DFT results

r2SCAN+rVV10 gives a surface Si atom (bonded to Si and 2 Ge, and to C of the adsorbate; 0.5 Å below the adsorbate-free surface's top heavy atom) beside intact adsorbed hexafluorobutadiene on Si0.5Ge0.5(100)-p(2×2) (clean, asymmetric-dimer model) (adsorption density 0.82 nm⁻²) (remark: one random arrangement of the alloy) a bond length Si-Si of 2.35 Å, a shortest bond length Si-Ge of 2.39 Å, a longest bond length Si-Ge of 2.40 Å and a bond length Si-C (to the adsorbate) of 1.95 Å.